Formula, Space group, Case, Functional, Remark, Result
P_Si in the vicinity of the Si4O5N2/Si(001) interface, -, "1.6 Å into the amorphous Si4O5N2 from interface 2, at a site bonded to 1 N + 3 O, Fermi level at the VBM of Si, against black P and Si", HSE06, one site in one model; not checked against measurements, formation energy (charge +1) 2.22 eV
F_ad on free-standing ML 2H-MoS2 at 4% tensile biaxial strain, -, -, r2SCAN+rVV10, "a shallow level, mostly set by the cell's size; such values missed their lab check", transition level above valence band (+1/0) 0.42 eV; transition level below conduction band (+1/0) 0.46 eV; transition level relative to the vacuum level (+1/0) -5.48 eV
"dissociative electron ionisation of an isolated ZrF4(AsH3) molecule into ZrF3(AsH3)⁺, atomic fluorine and 2 outgoing electrons", -, -, CCSD(T)//ωB97X-D3(BJ), not checked against measurements, thermochemical threshold energy at 0 K 13.00 eV
H interstitial in an amorphous In-Si mixed oxide (In:Si = 14:1 by moles of metal), -, mean over O sites bonded to 3 In, r2SCAN, a learned potential made the glass; not checked against measurements, energy relative to the average O site (charge +1) -0.35 eV
Mo, "Im-3m, No. 229", "freestanding 4.91 nm thick membrane with (110) surface orientation, made, 22 atomic layers, 300 K, current along [1-1-1]", r2SCAN, not checked against measurements, ballistic conductance per width 76.7 G₀/nm; ballistic conductance per cross-sectional area 1.21 ×10¹⁵ S/m²; ratio to the bulk's ballistic conductance per area 1.01; ratio to the bulk's conductivity (at the same constant relaxation time) 0.919
zinc-blende InP, -, "P_In–N_P pair, charge +1, spin 1/2, about C3v symmetry", PBEsol on HSE06 geometries, this charge is never the stable one, net spin on all the In atoms 0.02 electrons; net spin on all the N atoms 0.66 electrons; net spin on all the P atoms 0.32 electrons
"Se-for-anion substituted Pca21 ZrO2, 3.12% of the anion sites", -, "stress-free, Zr32O62Se2 cell, lowest unconstrained path found for polarization reversal in 32 formula units", HSE06 on r2SCAN+rVV10 geometries, -, calculated band gap (at the transition state) 3.11 eV
quartz (O2Si), "P3221, No. 154", "Cu_i–Zr_Si pair, charge 0, spin 1/2, about C1 symmetry, nucleus: O with 2 Si at 1.63 to 1.64 Å and 1 Cu at 2.13 Å, 2.13 Å from the atom with the most spin", PBEsol on HSE06 geometries, this charge is never the stable one, isotropic ¹⁷O hyperfine coupling a -38.2 MHz; axial ¹⁷O hyperfine coupling b (A∥ = a + 2b) -2.65 MHz; quadrupole coupling eQVzz/h of ¹⁷O -4.80 MHz; net spin on the atom (in its Voronoi cell) 0.025 electrons
"Be-doped GaSb (F-43m, 2.7×10²⁰ cm⁻³, 1.56% of Ga sites substituted)", -, "periodic array of neutral dopants, at the undoped r2SCAN+rVV10 lattice, no spin-orbit coupling", r2SCAN, the same calculation in HSE06 missed its lab check, calculated change in the band gap on doping (between the host-like band edges) 0.013 eV
(110) face of bare tungsten, -, "ordered monolayer of the phosphonic acid C7H9O3P (R-PO(OH)2 → RPO3H* + ½ H2, R = benzyl)", optB88-vdW on rev-vdW-DF2 geometries, "not checked against measurements; a small difference, which magnifies errors", "reaction energy per added molecule (on going from 3.54 to 4.04 per nm², negative if favourable) -3.7 eV; reaction energy per added molecule (on going from 4.04 to 4.72 per nm², negative if favourable) -2.8 eV"
adsorbate-free In0.5Ga0.5As(110), -, "etch step (*AsH)(*Cl)GaCl2 → the surface without it + GaCl3(g) (GaCl3 leaving; once the site has reacted with 3 HCl), 1.46 nm² cell", r2SCAN+rVV10, "its k-points omit Γ, so the gap may be too wide; the alloy is an ordered stand-in", "highest occupied level of the slab (before the step, relative to vacuum) -5.94 eV; lowest unoccupied level of the slab (before the step, relative to vacuum) -4.26 eV; highest occupied level of the slab (after the step, with any gaseous product gone, relative to vacuum) -5.13 eV; lowest unoccupied level of the slab (after the step, with any gaseous product gone, relative to vacuum) -3.48 eV"
bare cubic TaN(100), -, "recoil ejection of N from the surface, kick 25° from the outward normal at a random open azimuth to the N atom, which has 5 N-Ta bonds to the surface and is outermost, 0.77 nm² cell at 0 K", r2SCAN, not checked against measurements; r2SCAN probably overstates the slab's magnetism, frozen-atom removal energy (to take neutral N far away with every atom frozen) 7.42 eV
amorphous indium gallium zinc oxide with an atomic ratio of In:Ga:Zn = 2:1:3, -, "Zn atom (bonded to 4 O; 3.61 Å from the defect) at interstitial H (charge -1; as a hydroxyl; nearest metals Zn at 2.6 Å, Zn at 2.6 Å, In at 2.6 Å, In at 2.8 Å and In at 2.8 Å)", r2SCAN, "not checked against measurements; a learned potential made the glass; it may ionize in a larger cell; metals trap two of the electrons, and in HSE06 such forms are almost never as stable as charge +1; includes a lasting rearrangement of the glass; without the cell's charged background, about 0.2 eV higher per unit of positive charge; with the core hole its sign may differ", initial-state Zn 1s binding-energy shift (relative to its element's mean in the defect-free film) -0.08 eV; initial-state Zn 1s binding-energy shift (relative to the same atom without the defect) 0.20 eV
gaseous TaFCl, -, name: chlorofluorotantalum, binary-encounter-Bethe (BEB) theory on G0W0 levels//ωB97X-D3(BJ), not checked against measurements; a ground state's spin is unsure, total electron-impact ionization cross section at 10 eV 0.454 Å²; total electron-impact ionization cross section at 12 eV 1.04 Å²; total electron-impact ionization cross section at 15 eV 2.38 Å²; total electron-impact ionization cross section at 20 eV 4.66 Å²; total electron-impact ionization cross section at 30 eV 7.49 Å²; total electron-impact ionization cross section at 50 eV 9.56 Å²
hexagonal wurtzite Al0.67Sc0.33N(0001) slab between the Ti-terminated (111) surfaces of two TiN electrodes shorted together, -, "8 cation planes thick, ordered alloy with zigzag chains of the rarer cation, rock-salt TiN strained to fit the film, abrupt single-domain model, with Al in place of all the outermost cations at its top interface, at the top electrode", RPBE on r2SCAN+rVV10 geometries, the same calculation in r2SCAN+rVV10 missed its lab check; the electrode is strained by up to 5.6%; includes any change in the interface's bonding, change in the electron barrier on polarization switching (pointing away from the electrode minus toward it) -0.92 eV
cubic (B1) ZnO with 4.17% Na on the cation sublattice and 2.08% compensating vacancies on the O sublattice, -, "stress-free, one quasi-random Zn46Na2O47 cell", r2SCAN+rVV10, -, effective coordination number of Zn 5.8; mean bond length of Zn 2.119 Å; effective coordination number of Na 6.0; mean bond length of Na 2.260 Å; effective coordination number of O 5.9; mean bond length of O 2.123 Å
an antiparallel bilayer of CaI2 sliding from AbC AcB to AbC BaC stacking, -, "sites lettered from the bottom, anions in capitals", rev-vdW-DF2, not checked against measurements; sensitive to the choice of valence shells, energy of a shear domain wall (Frenkel-Kontorova model) 0.379 eV/nm; energy of a tensile domain wall (Frenkel-Kontorova model) 0.599 eV/nm; width of a tensile domain wall (Frenkel-Kontorova model) 4.60 nm
wurtzite GaN, "P63mc, No. 186", "Mg_Ga–Be_Ga pair, charge -1, spin 1/2, about C1 symmetry, nucleus: Ga with 4 N at 1.94 to 1.96 Å, 1.96 Å from the atom with the most spin", DD-PBE0 on HSE06 geometries, -, quadrupole coupling eQVzz/h of ⁶⁹Ga 6.66 MHz; net spin on the atom (in its Voronoi cell) -0.006 electrons
hydrolysis of the Si–Ge bond in the SiGe cluster model Si(GeH3)(OH)2-GeH3 by H2O in aqueous solution, -, "6 further explicit waters, in pure water, an alternative to the lowest path found, direct path with no adduct", r2SCAN-D4/SMD//B3LYP-D4, this method missed its lab check; ωB97M-V's barriers for Ge and SiGe are far above those from measured etch rates, Gibbs energy barrier at 25 °C (largest rise from the reactants or any minimum reached first) 60.9 kJ/mol
amorphous SiO2 on amorphous InGaZnO4, -, Zn atom (bonded to 4 O at 1.94 to 2.22 Å and 1 Cl at 2.43 Å; bonded to the added Cl; 0.2 Å into the amorphous InGaZnO4 from the interface) at an O vacancy with added Cl (charge +1; 2.5 Å into the amorphous InGaZnO4 from the interface) in a stack, r2SCAN ΔSCF on HSE06 geometries, atoms' shifts narrowly missed their lab check; one small model of the interface; includes a wider rearrangement of the stack, core-level Zn 2p binding-energy shift (relative to the same atom without the defect) 0.69 eV
gas-phase ligand-exchange reaction TiHF3 + SiH4 → TiH2F2 + SiH3F, -, -, ωB97M-V//ωB97X-D3(BJ), not checked against measurements; the saddle lies below the separated products, "activation enthalpy at 298 K (from separated reactants, singlet path) 86.6 kJ/mol"
palladium adatom on copper (110), -, -, r2SCAN+rVV10, this method missed its lab check on barriers, hopping diffusion barrier in the easiest direction 0.379 eV; hopping diffusion barrier in the second easiest direction 1.656 eV; barrier for exchange with a surface atom 0.403 eV
clean (0001) surface of ruthenium, -, "gain peak (mostly the N-C stretch of CH3 bonded to N) in the infrared difference spectrum (after less before, reacting groups only, field normal to the surface, 20 cm-1 line width) of the step NMe2* → MeN=CH2* + H* (earlier: NMe2 is adsorbed alone), 1.0 nm² cell", r2SCAN+rVV10, not checked against measurements; the product may have lower forms, "infrared intensity gained (per cell, as that of one line of the same height) 5.6 km/mol"
"Cd-doped SiGe (F-43m, 7.3×10²⁰ cm⁻³, 3.12% of Ge sites substituted)", -, "ordered alloy, periodic array of neutral dopants, at the undoped r2SCAN lattice, no spin-orbit coupling", TASK on r2SCAN geometries, the same calculation in HSE06 missed its lab check, optical effective mass (undoped host with as many holes in rigid bands) 0.321 m_e; unscreened plasma energy (undoped host with as many holes in rigid bands) 2.51 eV
amorphous ternary oxide containing indium and gallium in a mole ratio of 1 to 2, -, "Ga atom (with a share of the trapped electrons; neighbours O at 1.78, 1.93 and 1.94 Å; nearest metal Ga at 2.39 Å; 2.5 Å from the defect) at an O vacancy holding one H (charge -1; as H on metal; the missing O was bonded to 3 Ga; nearest metals Ga at 1.9 Å, Ga at 2.2 Å, Ga at 2.5 Å, Ga at 2.5 Å and Ga at 2.9 Å)", HSE06 on r2SCAN geometries, "such values missed their lab check; a learned potential made the glass; metals trap two of the electrons, and in HSE06 such forms are almost never as stable as charge +1; includes a lasting rearrangement of the glass", quadrupole coupling C_Q of ⁷¹Ga -29.2 MHz; field-gradient asymmetry η 0.09
alpha-Al2O3, -, "V_O–Y_Al pair, in its lowest form at each charge", HSE06, not checked against measurements, transition level above valence band (+2/+1) 3.37 eV; pressure coefficient of the transition level's height above the valence band (+2/+1) -18 meV/GPa; pressure coefficient of the transition level's depth below the conduction band (+2/+1) 69 meV/GPa
H-covered AlN(0001) surface, -, "reaction Ga(C2H5)3(g) + H* → Ga(C2H5)2* + C2H6(g) (exchange with a surface group; the molecule's C atom bonds to the surface group's H atom, and the rest of the molecule stays on the surface) at a surface Al atom, H on three top atoms in four, 1.00 nm² cell", transition-state theory on RPBE//r2SCAN+rVV10, not checked against measurements; a higher saddle may lie on the way; a lower path may exist; the saddle covers only a later part of the step, "log10 of the rate constant of crossing the barrier in s⁻¹ (from an intermediate, 1100 °C) 6.3; log10 of the rate constant of crossing the barrier in s⁻¹ (from an intermediate, 1350 °C) 7.5; log10 of the rate constant of crossing the barrier in s⁻¹ (from an intermediate, 1600 °C) 8.3"
AlCTi2, "P63/mmc, No. 194", interstitial He (He_i) diffusion, r2SCAN+rVV10 on rescaled r2SCAN geometries, not checked against measurements, migration barrier for diffusion in three dimensions (without zero-point energy) 3.97 eV; migration barrier for diffusion in three dimensions (with zero-point energy from r2SCAN) 4.03 eV
monoclinic Ga2O3, -, "V_O–N_O pair, on the O site with 3 Ga neighbours at a mean 1.91 Å and the O site with 4 Ga neighbours at a mean 2.01 Å, net spin 0 μB at charge +1 and 1 μB at charge 0, in a metastable form at charge +1", HSE06, one charge is never the lowest (negative U); from an extrapolated curve; such values missed their lab check, "relaxation energy (charge 0, from the geometry of charge +1) 2.54 eV"
near-interface C_Si defect in Al2O3/4H-SiC(0001), -, "1.0 Å into the 4H-SiC from interface 1, the Si face, (0001), of 4H-SiC against Al2O3, at a site bonded to 3 C + 1 O", HSE06, one site in one model; a metastable level; includes a wider rearrangement of the stack; not converged with the cell's size; an unsure charge correction; this method missed its lab check; includes rebonding, mass-weighted displacement ΔQ between the charge states (-1/-2) 16.5 amu^½ Å
"α-In2Se3-type single layer of GaInSeTe2 whose five atomic planes run Te, Ga, Se, In, Te from the bottom up", -, "the polar form is the one with its fourfold metal below, in a form with sixfold metals and the middle anion centred (AbCaB), on its own relaxed lattice", r2SCAN+rVV10, "not checked against measurements; the gap closes away from the polar form, so it's sensitive to the k-mesh", energy relative to the polar form 652.06 meV per 5-atom cell
(110)-oriented CuCl surface, -, "reaction Cu* + PMe3(g) → Cu(PMe3)* at a top Cu atom (originally bonded to 3 Cl), 1.60 nm² cell", rev-vdW-DF2//r2SCAN+rVV10, "not checked against measurements; the whole slab distorted, so it may not be the real surface", reaction energy of the ligand's uptake -1.48 eV